Sr3YCoO6 (R-3c) / r2SCAN+U / elastic constant (C11): 204 GPa / elastic constant (C12): 74.9 GPa / elastic constant (C13): 64.1 GPa / elastic constant (C33): 300 GPa / elastic constant (C44): 72.7 GPa / elastic constant (C14): 8.2 GPa
Na3Nd(BO3)2 (P2_1/c) / r2SCAN shifted to the HSE06 gap / refractive index at long wavelengths: 1.64 / electronic permittivity: 2.69 / refractive index at 589 nm: 1.66 / birefringence at long wavelengths: 0.021 / birefringence at 589 nm: 0.023 / Abbe number: 55
NaAu4Ga2 (P2_1/c) / r2SCAN meta-GGA / interband ε2 (0.5 eV): 92 / interband ε2 (0.75 eV): 75 / interband ε2 (1 eV): 59 / interband ε2 (1.25 eV): 44 / interband ε2 (1.5 eV): 33 / interband ε2 (2 eV): 22
Ca2AgF6 (P4_2/mnm) / r2SCAN shifted to the HSE06 gap / refractive index at 589 nm (across c): 1.56 / refractive index at 589 nm (along c): 1.54